First-principles data

With r2SCAN, we obtain for a neutral silver-site vacancy in Sc-Co-Ag compound Sc₆CoAg₂ (space group Amm2) (27-atom cell) (remark: doubtful: the result may have an error that comes from the set-up or the analysis) an average outward displacement of the defect's nearest neighbors of -0.041 Å.
With r2SCAN, we obtain for a neutral tantalum-site vacancy (next to 8 Rh and 4 Ta) in Ta-Ir-Rh compound Ta₃IrRh₂ (space group P4/mmm) (24-atom cell) an average outward displacement of the defect's nearest neighbors of -0.074 Å and a largest host-atom relaxation distance of 0.120 Å.
Calculations on a neutral scandium-on-bismuth antisite defect in barium scandium bismuth oxide (Ba₄ScBi₃O₁₂) (space group Im3̄m) (40-atom cell) with r2SCAN yield an average outward displacement of the defect's nearest neighbors of 0.002 Å and a largest host-atom relaxation distance of 0.079 Å.
Calculations on a neutral aluminum-on-gallium antisite defect in Fe-Ga-Al compound Fe₂GaAl (space group Fm3̄m) (32-atom cell) with PBEsol yield an average outward displacement of the defect's nearest neighbors of 0.022 Å and a largest host-atom relaxation distance of 0.040 Å.
Calculations on a neutral sulfur-site vacancy (site 3 of 5) in Cd₄Mg₂S₅Se (space group Cm) (36-atom cell) with r2SCAN yield an average outward displacement of the defect's nearest neighbors of -0.318 Å and a largest host-atom relaxation distance of 0.626 Å.
Calculations on a neutral palladium-site vacancy (next to 6 Au, 3 In and 3 Pd) in Pd-Au-In compound Pd₄Au₃In₂ (space group C2/m) (36-atom cell) with r2SCAN yield an average outward displacement of the defect's nearest neighbors of -0.039 Å and a largest host-atom relaxation distance of 0.097 Å.
Calculations on a neutral copper-site vacancy in ZnCu₂SiSSe₃ (space group P1) (40-atom cell) with r2SCAN yield an average outward displacement of the defect's nearest neighbors of -0.095 Å and a largest host-atom relaxation distance of 0.133 Å.
Calculations on a neutral sulfur-site vacancy (site 1 of 3) in Ta₂Hf₃S₃Se₇ (space group P3m1) (45-atom cell) with r2SCAN+D3(BJ) yield an average outward displacement of the defect's nearest neighbors of 0.409 Å and a largest host-atom relaxation distance of 0.441 Å.
With r2SCAN, we obtain for a neutral zinc-on-sulfur antisite defect (site 1 of 6) in Zn₇CdS₆Se₂ (space group P3m1) (48-atom cell) an average outward displacement of the defect's nearest neighbors of 0.117 Å and a largest host-atom relaxation distance of 0.213 Å.
Calculations on a neutral Ru vacancy in Mg3Ru (space group I4/mmm) (32-atom cell) with r2SCAN yield an average outward displacement of the defect's nearest neighbors of 0.066 Å and a largest host-atom relaxation distance of 0.102 Å.
With r2SCAN, we obtain for a neutral Ca vacancy in CaIn2TiO6 (space group R3) (40-atom cell) an average outward displacement of the defect's nearest neighbors of 0.122 Å and a largest host-atom relaxation distance of 0.226 Å.
Calculations on a neutral lanthanum-site vacancy in lanthanum silver copper arsenide (La₂AgCu₃As₄) (space group P4̄m2) (30-atom cell) with r2SCAN yield an average outward displacement of the defect's nearest neighbors of -0.058 Å and a largest host-atom relaxation distance of 0.323 Å.
With r2SCAN, we obtain for a neutral germanium-on-selenium antisite defect (3-fold site) in Ge₇SSe₂Te₄ (space group Cm) (42-atom cell) an average outward displacement of the defect's nearest neighbors of -0.181 Å and a largest host-atom relaxation distance of 0.511 Å.
With PBEsol, we obtain for a neutral indium-on-hafnium antisite defect in Hf-Mn-In compound HfMn₄In (space group F4̄3m) (24-atom cell) an average outward displacement of the defect's nearest neighbors of 0.008 Å and a largest host-atom relaxation distance of 0.019 Å.
With r2SCAN, we obtain for a neutral yttrium-site vacancy (next to 8 Cu and 4 Si) in yttrium copper silicide (Y₂Cu₃Si) (space group Fmmm) (36-atom cell) an average outward displacement of the defect's nearest neighbors of -0.046 Å and a largest host-atom relaxation distance of 0.104 Å.
Calculations on a neutral iridium-site vacancy in V-Mn-Ir compound VMnIr₂ (space group P4/mmm) (32-atom cell) with r2SCAN (remark: doubtful) yield an average outward displacement of the defect's nearest neighbors of -0.023 Å and a largest host-atom relaxation distance of 0.133 Å.
Calculations on a neutral Sc vacancy in Mg2ScZn (space group F-43m) (32-atom cell) with r2SCAN yield an average outward displacement of the defect's nearest neighbors of -0.411 Å and a largest host-atom relaxation distance of 0.882 Å.
Calculations on a neutral zinc-site vacancy in V-Pd-Zn compound VPd₂Zn (space group P4/mmm) (32-atom cell) with r2SCAN yield an average outward displacement of the defect's nearest neighbors of -0.027 Å and a largest host-atom relaxation distance of 0.094 Å.
Calculations on a neutral scandium-site vacancy (next to 7 Ag, 1 Cu and 6 Sc) in Sc-Ag-Cu compound Sc₆Ag₅Cu (space group Immm) (24-atom cell) with r2SCAN yield an average outward displacement of the defect's nearest neighbors of 0.049 Å and a largest host-atom relaxation distance of 0.799 Å.
Calculations on a neutral S vacancy (site 6 of 7) in Ta2W2S7Te (space group P1) (24-atom cell) with r2SCAN+D3(BJ) yield an average outward displacement of the defect's nearest neighbors of -0.120 Å and a largest host-atom relaxation distance of 0.168 Å.
Calculations on a neutral Sc vacancy (site 2 of 2) in Sc3Te4 (space group Pbam) (28-atom cell) with r2SCAN yield an average outward displacement of the defect's nearest neighbors of 0.019 Å and a largest host-atom relaxation distance of 0.204 Å.
With r2SCAN, we obtain for a neutral zinc-site vacancy (site 1 of 2) in Mn-Ni-Zn compound MnNiZn₆ (space group P4/mmm) (32-atom cell) an average outward displacement of the defect's nearest neighbors of -0.031 Å and a largest host-atom relaxation distance of 0.077 Å.
With r2SCAN, we obtain for a neutral silicon-site vacancy in palladium aluminum silicide (PdAl₄Si) (space group I4₁/amd) (48-atom cell) an average outward displacement of the defect's nearest neighbors of -0.153 Å and a largest host-atom relaxation distance of 0.157 Å.
Calculations on a neutral copper-site vacancy in Co-Ni-Cu-Al compound Co₂NiCuAl₄ (space group Amm2) (32-atom cell) with r2SCAN yield an average outward displacement of the defect's nearest neighbors of -0.035 Å and a largest host-atom relaxation distance of 0.122 Å.
With r2SCAN, we obtain for a neutral barium-site vacancy in Ba-Ag-Ga compound BaAgGa₆ (space group P4/mmm) (32-atom cell) an average outward displacement of the defect's nearest neighbors of -0.047 Å and a largest host-atom relaxation distance of 0.053 Å.
Calculations on a neutral Be vacancy (site 3 of 3) in Be3Nb (space group R-3m) (48-atom cell) with r2SCAN yield an average outward displacement of the defect's nearest neighbors of -0.012 Å and a largest host-atom relaxation distance of 0.227 Å.
Calculations on a neutral Si vacancy (site 3 of 4) in Ir3RhSi4 (space group Pm) (32-atom cell) with r2SCAN yield an average outward displacement of the defect's nearest neighbors of 0.026 Å and a largest host-atom relaxation distance of 0.165 Å.
With r2SCAN, we obtain for a neutral Zr vacancy (6-fold site) in Zr3C2 (space group R-3m) (35-atom cell) an average outward displacement of the defect's nearest neighbors of 0.156 Å and a largest host-atom relaxation distance of 0.157 Å.
With r2SCAN, we obtain for a neutral zinc-site vacancy in In₂ZnGeO₆ (space group C2/m) (40-atom cell) an average outward displacement of the defect's nearest neighbors of 0.058 Å and a largest host-atom relaxation distance of 0.167 Å.
With r2SCAN, we obtain for a neutral rhodium-on-vanadium antisite defect in V-Rh compound VRh₃ (space group P6₃/mmc) (24-atom cell) an average outward displacement of the defect's nearest neighbors of 0.011 Å and a largest host-atom relaxation distance of 0.034 Å.
With r2SCAN+D3(BJ), we obtain for a neutral Se vacancy (site 5 of 5) in W3MoS3Se5 (space group P3m1) (36-atom cell) an average outward displacement of the defect's nearest neighbors of -0.087 Å and a largest host-atom relaxation distance of 0.098 Å.
With r2SCAN, we obtain for a neutral arsenic-on-antimony antisite defect in In₄PAsSb₂ (space group I4̄2m) (32-atom cell) an average outward displacement of the defect's nearest neighbors of -0.130 Å and a largest host-atom relaxation distance of 0.131 Å.